{"compound": "GeO", "space_group": "Pca21", "system": "Al on Ge's site, in the growth that favours it most", "method": "r2SCAN+rVV10 with HSE06 band edges", "formation energy with Fermi level at valence band top (charge +1) [eV]": 1.98, "formation energy with Fermi level at valence band top (charge 0) [eV]": 2.68, "formation energy with Fermi level at valence band top (charge -1) [eV]": 4.12}
{"compound": "Li2In2SiSe6", "space_group": "Cc", "system": "In_{Si}, in the growth that favours it most", "method": "r2SCAN+rVV10 with HSE06 band edges", "formation energy with Fermi level in mid gap [eV]": 1.24}
{"compound": "SrMg4Ga2", "space_group": "Cmmm", "system": "(010) surface, ending in half a plane of Sr over Ga", "method": "r2SCAN", "work function [eV]": 2.52}
{"compound": "CaAlO(BO3)", "space_group": "Ccc2", "system": "(010) facet, O-terminated, with Ca beneath, from the bulk band edges", "method": "r2SCAN", "electron affinity [eV]": 1.15}
{"compound": "Rb2AgCl3", "space_group": "Pnma", "system": "(101) surface, ending in Rb over Cl, Cl and Cl, from the bulk band edges", "method": "r2SCAN+rVV10", "ionization energy [eV]": 4.86}
{"compound": "monoclinic zirconia", "space_group": "P2_1/c", "system": "Hf_{Zr}–Ti_{Zr} center", "method": "r2SCAN", "lowest energy found relative to the nearest pair (charge 0, 4.56 Å apart) [eV]": 0.00}
{"compound": "wurtzite zinc oxide", "space_group": "P6_3mc", "system": "Cl_{O}–In_{Zn} center", "method": "r2SCAN", "binding energy (positive if they attract) (Cl_O(+1) + In_Zn(+1) → Cl_O–In_Zn(+2)) [eV]": -0.74}
{"compound": "BiO(IO3)", "space_group": "Pca21", "system": "interstitial O", "method": "r2SCAN+rVV10 with HSE06 band edges", "transition level above valence band (+2/+1) [eV]": 0.83, "transition level below conduction band (+2/+1) [eV]": 2.71, "transition level above valence band (+1/0) [eV]": 1.13, "transition level below conduction band (+1/0) [eV]": 2.41, "transition level above valence band (0/-2) [eV]": 1.67, "transition level below conduction band (0/-2) [eV]": 1.88}